First-principles data

At the HSE level, CoCu(10-11) (#166) (film 8.5 angstroms in thickness) shows a calculated band gap of 0.00 eV.

According to r²SCAN, a (10-10) film of MgIr2Sn2 (about 12 Å thick (on the ordered crystal's own axes), with Co for the outermost Ir) has a calculated band gap of 0.00 eV.

According to HSE, Ti3Ir2Ge3(10-10) (#189) (film 18.3 angstroms in thickness) has a calculated band gap of 0.00 eV.

At the HSE level, Cd3Hg2S3Se2(100) (#5) (film 18.8 angstroms in thickness) shows a calculated band gap of 1.44 eV.

At the optPBE-vdW level, In2Ga2STe5 (Cm) shows a calculated band gap of 0.00 eV.

At the GGA-PBEsol level, Zr4Ir4Cu4AlGa3 (#215) shows a calculated band gap of 0.00 eV.

According to HSE, Cs2PtH4 (P42/mnm) has a calculated band gap of 4.35 eV.

At the HSE level, ScAuAg(110) (#123) (film 9.9 angstroms in thickness) shows a calculated band gap of 0.00 eV.

At the HSE level, the (110) surface of NbRh (Pmma) (3.7 Å film) shows a calculated band gap of 0.00 eV. Measurements on bulk NbRh (L1_0, P4/mmm) find a band gap of 0 eV (a metal, no gap).

At the HSE12 level, Mo4C3 (#160) shows a calculated band gap of 0.00 eV.

At the HSE level, Cu2Co8Ni (#12) (remark: doubtful: the cell isn't fully relaxed) shows a calculated band gap of 0.00 eV.

At the HSE level, CaRhBi(100) (#62) (film 3.6 angstroms in thickness) shows a calculated band gap of 0.47 eV.

At the HISS+SOC level, InGaNAs(110) (#26) (film 13.2 angstroms in thickness) shows a calculated band gap of 1.39 eV.

According to RS-DDH, MgZn3S2Te2 (Pm) has a calculated band gap of 1.69 eV.

According to HSEsol, SrRuGa(101) (#129) (film 11.3 angstroms in thickness) has a calculated band gap of 0.00 eV.

At the HSE level, a slab model of the (110) surface of SrCa2Al (~8 Å thick, indexed on the ordered crystal's axes, outermost Ca replaced by La) shows a calculated band gap of 0.00 eV.

According to HSE, Nb2CuSi2 (#71) has a calculated band gap of 0.00 eV.

At the HSE level, Pb4SnSe2Te3(010) (#12) (film 6.7 angstroms in thickness) shows a calculated band gap of 0.00 eV.

At the GGA-PBEsol level, a (110) film of AuCu2Zn (about 9 Å thick ({101} on the underlying tetragonal axes), with Ag for the outermost Au) shows a calculated band gap of 0.00 eV.

At the N12-SX level, ordered AlAs0.5Sb0.5 (#38) shows a calculated band gap of 0.00 eV.

At the HISS level, BaIrRhP2 (#119) shows a calculated band gap of 0.00 eV.

According to HSE, the (101) surface of VO2 (I4/m) (8.1 Å film) (remark: doubtful) has a calculated band gap of 0.97 eV. When bulk VO2 (P21/c) is measured, the band gap is 0.7 eV (300 K).

At the LDA level, Ca2Zn7Cu5Ge4 (#42) shows a calculated band gap of 0.00 eV.

At the optB88-vdW level, Sc2ZrZn(110) (#123) (film 6.8 angstroms in thickness) shows a calculated band gap of 0.00 eV.